DFT results

H at an interstitial site in low-density amorphous InGaZnO₄, ρ = 4.75 g cm⁻³, charge +1, hydroxyl O bonded to Ga at 2.04 Å and In at 2.26 and 2.42 Å, next O at 2.03 Å from H | r2SCAN meta-GGA (remark: a learned potential made the glass; this method's wavenumbers just missed their lab check) | ν_O-H (harmonic): 3552 1/cm | O-H bond length: 0.976 angstrom | H Bader charge: 0.61 e
interstitial H in a non-crystalline In-Ga-Zn mixed oxide (In:Ga:Zn = 4:1:1 by moles of metal), charge +1, hydroxyl O bonded to Zn at 2.02 Å and In at 2.25 and 2.40 Å, next O at 1.8 Å from H | r2SCAN meta-GGA (remark: a learned potential made the glass; this method's wavenumbers just missed their lab check) | ν_O-H (harmonic): 3214 1/cm | O-H bond length: 0.992 angstrom | H Bader charge: 0.61 e
interstitial H in a non-crystalline In-Ga-Zn mixed oxide (In:Ga:Zn = 5:1:6 by moles of metal), hydroxyl form, q = -1, O bound to Zn/In at 2.03/2.16 Å, next-closest O to H 2.09 Å away | r2SCAN meta-GGA (remark: a learned potential made the glass; this method's wavenumbers just missed their lab check) | ν_O-H (harmonic): 3660 1/cm | O-H bond length: 0.968 angstrom | H Bader charge: 0.55 e
H interstitial in an amorphous Ga-Zn mixed oxide (Ga:Zn = 1:5 by moles of metal), in charge state -1, bonded as H–O(Zn)3 with O–Zn distances 1.98, 1.98, 2.15 Å, next O 2.93 Å from H | r2SCAN meta-GGA (remark: a learned potential made the glass; this method's wavenumbers just missed their lab check) | ν_O-H (harmonic): 3549 1/cm | O-H bond length: 0.972 angstrom | H Bader charge: 0.55 e
interstitial H in a non-crystalline In-Ga-Zn mixed oxide (In:Ga:Zn = 1:1:2 by moles of metal), hydroxyl form, q = -1, O bound to Zn/Ga at 1.93/1.99 Å, next-closest O to H 1.62 Å away | r2SCAN meta-GGA (remark: a learned potential made the glass; this method's wavenumbers just missed their lab check) | ν_O-H (harmonic): 3150 1/cm | O-H bond length: 0.991 angstrom | H Bader charge: 0.60 e
interstitial H in amorphous Ga-Zn oxide (Ga:Zn = 1:2), charge +1, as a hydroxyl whose O is bonded to Zn at 1.91 Å, Zn at 1.96 Å, with the next O 1.71 Å from H | r2SCAN meta-GGA (remark: a learned potential made the glass; this method's wavenumbers just missed their lab check) | ν_O-H (harmonic): 3314 1/cm | O-H bond length: 0.984 angstrom | H Bader charge: 0.60 e
H interstitial in an amorphous In-Zn mixed oxide (In:Zn = 1:5 by moles of metal), in charge state +1, bonded as H–O(Zn)3 with O–Zn distances 1.97, 2.05, 2.09 Å, next O 2.07 Å from H | r2SCAN meta-GGA (remark: a learned potential made the glass; this method's wavenumbers just missed their lab check) | ν_O-H (harmonic): 3618 1/cm | O-H bond length: 0.969 angstrom | H Bader charge: 0.57 e
H interstitial in an amorphous In-Zn mixed oxide (In:Zn = 1:1 by moles of metal), net charge -1, hydroxide with In–O = 2.17 and 2.36 Å, Zn–O = 2.18 Å, shortest noncovalent H···O distance 1.91 Å | r2SCAN meta-GGA (remark: a learned potential made the glass; this method's wavenumbers just missed their lab check) | ν_O-H (harmonic): 3360 1/cm | O-H bond length: 0.985 angstrom | H Bader charge: 0.60 e